Calculated properties

GGA-PBEsol predicts that ZrTiNSe (R3m) has a density of 6.818 g/cm³, a mean distance to the nearest neighbour of 2.294 Å, a lattice constant a of 3.299 Å, a lattice constant c of 17.99 Å and a mean distance from the N site to its 6 nearest neighbours of 2.206 Å.
r²SCAN predicts that Na2AgBi (Cmcm) has a density of 5.493 g/cm³, a mean distance to the nearest neighbour of 3.011 Å, a lattice constant a of 9.388 Å, a lattice constant b of 8.057 Å, a lattice constant c of 5.801 Å and a mean distance from the Bi site to its 2 nearest neighbours of 2.799 Å.
r²SCAN gives Ba8NiPt3 (R-3m) a density of 5.307 g/cm³, a mean distance to the nearest neighbour of 3.117 Å, a lattice constant a of 9.138 Å, a lattice constant c of 22.62 Å, a mean distance from Pt to its 6 nearest neighbours of 3.128 Å and a mean distance from Ni to its 6 nearest neighbours of 3.110 Å.
HSE06+D3 gives Al3GaS4F4 (P3m1) a density of 2.505 g/cm³, a mean distance to the nearest neighbour of 1.879 Å, a lattice constant a of 7.246 Å, a lattice constant c of 5.175 Å, a mean distance from Ga to its nearest neighbour of 1.763 Å and a mean distance from Al to its nearest neighbour of 1.651 Å.